Simulation summary

[PET-OMat-S (machine-learned potential)] NiPdGeSi (P2₁/m, #11): K0 = 136 GPa
[PBEsol] ordered Mg₀.₂₅Cd₀.₅Zn₀.₂₅O (Pm, #6): K0 = 109 GPa
[LDA] GeSSe (P2₁/m, #11): K0 = 49 GPa
[PBE+D3(BJ)] HfSTe (R3m, #160): K0 = 33 GPa